DFT results

## CrF₅ in No. 15
hybrid DFT (HSE06) results
size of the largest magnetic moment inside any chromium atomic sphere: 0.82 μ_B

## TaNbSe₄ in No. 187
hybrid DFT (HSE06) results
size of the largest magnetic moment inside any niobium atomic sphere: 0.58 μ_B
size of the largest magnetic moment inside any tantalum atomic sphere: 0.45 μ_B

## K₃Mn(AsO₄)₂ in No. 12
hybrid DFT (HSE06) results
size of the largest magnetic moment inside any manganese atomic sphere: 3.42 μ_B

## CaCrO2I in C2/m
hybrid DFT (HSE06) results
size of the largest magnetic moment inside any chromium atomic sphere: 2.34 μ_B

## Ba2ReO5 in Pnma
hybrid DFT (HSE06) results
size of the largest magnetic moment inside any rhenium atomic sphere: 0.37 μ_B

## Cu3(SeO3)2I2 in C2/m
hybrid DFT (HSE06) results
size of the largest magnetic moment inside any copper atomic sphere: 0.71 μ_B

## Cs₃Pa₂Se₅F₂ in No. 139
hybrid DFT (HSE06) results
size of the largest magnetic moment inside any protactinium atomic sphere: 0.78 μ_B

## Sr16Cu8O23 in P-1
hybrid DFT (HSE06) results
size of the largest magnetic moment inside any copper atomic sphere: 0.64 μ_B

## TlCeBr₄ in No. 15
hybrid DFT (HSE06) results
size of the largest magnetic moment inside any cerium atomic sphere: 0.98 μ_B

## RbCdNiCl6 in C2
hybrid DFT (HSE06) results
size of the largest magnetic moment inside any nickel atomic sphere: 1.07 μ_B

## Tl₂BaMoBr₈ in No. 10
hybrid DFT (HSE06) results
size of the largest magnetic moment inside any molybdenum atomic sphere: 1.95 μ_B

## CoMnO₃ in No. 12
hybrid DFT (HSE06) results
size of the largest magnetic moment inside any manganese atomic sphere: 2.53 μ_B
size of the largest magnetic moment inside any cobalt atomic sphere: 2.52 μ_B

## Tc₂O₃Cl₄ in No. 12
hybrid DFT (HSE06) results
size of the largest magnetic moment inside any technetium atomic sphere: 0.84 μ_B
size of the largest magnetic moment inside any chlorine atomic sphere: 0.12 μ_B

## CsMn₂GeCl₈ in No. 147
hybrid DFT (HSE06) results
size of the largest magnetic moment inside any manganese atomic sphere: 4.25 μ_B
size of the largest magnetic moment inside any germanium atomic sphere: 0.23 μ_B

## PbCuMn₂Cl₈ in No. 65
hybrid DFT (HSE06) results
size of the largest magnetic moment inside any manganese atomic sphere: 4.47 μ_B
size of the largest magnetic moment inside any copper atomic sphere: 0.66 μ_B

## Ag2CoF5 in Pbam
hybrid DFT (HSE06) results
size of the largest magnetic moment inside any cobalt atomic sphere: 2.91 μ_B
size of the largest magnetic moment inside any silver atomic sphere: 0.21 μ_B
size of the largest magnetic moment inside any fluorine atomic sphere: 0.15 μ_B

## Tl3NiMn2Cl9 in P-3m1
hybrid DFT (HSE06) results
size of the largest magnetic moment inside any manganese atomic sphere: 4.44 μ_B
size of the largest magnetic moment inside any nickel atomic sphere: 1.66 μ_B

## K₄AgBr₆ in No. 128
hybrid DFT (HSE06) results
size of the largest magnetic moment inside any silver atomic sphere: 0.27 μ_B
size of the largest magnetic moment inside any bromine atomic sphere: 0.13 μ_B

## Ba₂NdCu₃O₆ in No. 123
hybrid DFT (HSE06) results
remark: 4f moments left out
size of the largest magnetic moment inside any copper atomic sphere: 0.68 μ_B

## NiPtF₂ in No. 166
hybrid DFT (HSE06) results
size of the largest magnetic moment inside any nickel atomic sphere: 1.72 μ_B
size of the largest magnetic moment inside any platinum atomic sphere: 0.24 μ_B
size of the largest magnetic moment inside any fluorine atomic sphere: 0.12 μ_B

## Mn₂I₃Cl in No. 12
hybrid DFT (HSE06) results
size of the largest magnetic moment inside any manganese atomic sphere: 4.52 μ_B

## fresnoite-type Na₂VO(P₂O₇)
hybrid DFT (HSE06) results
size of the largest magnetic moment inside any vanadium atomic sphere: 0.70 μ_B
size of the largest magnetic moment inside any oxygen atomic sphere: 0.10 μ_B

## Co₂ScSbO₆ in No. 146
hybrid DFT (HSE06) results
size of the largest magnetic moment inside any cobalt atomic sphere: 2.59 μ_B

## NaCr₂ThO₈ in No. 119
hybrid DFT (HSE06) results
size of the largest magnetic moment inside any chromium atomic sphere: 0.76 μ_B